Computed values

As4 Ga3 In3 N2 (Cm, No. 8), neutral V$_{\mathrm{As}}$ (site 1 of 3), 36-atom cell, from the pure elements by MS-B86bl (remark: doubtful: it includes the strain energy of another functional's geometry) -> ΔE$_{f}$ 1.92 eV
Cd2 S2 Se3 Te1 Zn4 (C2, No. 5) by PET-OMat-S (machine-learned potential) -> v$_{t}$ (polycrystal) 2.081 km s⁻¹, θ$_{D}$^el 244.9 K
O2 Sb3 Sr6 (I4/mmm, No. 139) by AM05 (remark: doubtful: it includes the strain energy of another functional's geometry) -> E$_{form}$ -1.71 eV per atom
Au1 Ni1 Sr3 (C2/m, No. 12) by HSE06 -> computed band gap 0.00 eV
N5 Nb4 (I4/m, No. 87), P$_{\mathrm{N}}$ (4-fold site), 20% P by vdW-DF -> DOS near E$_{F}$ (about ±0.4 eV) 0.465 states/eV per atom
Os1 Sb1 Ta1 (F$\bar{4}$3m, No. 216) by PBEsol -> hole effective mass m$_{h}$* harmonically averaged over directions 0.540 mₑ, Hill shear modulus 79.70 GPa, E$_{VRH}$ 211.8 GPa, single-crystal elastic constant C11 306.5 GPa, single-crystal elastic constant C12 155.5 GPa
Ag1 Bi1 F4 (P4/mmm, No. 123) by PBEsol -> bulk elastic modulus 80 GPa
IrNiCu2 (P4mm), (110) surface, 9.2 Å film by HSE12s (remark: doubtful: it includes the strain energy of another functional's geometry) -> surface energy γ 2.00 J m⁻²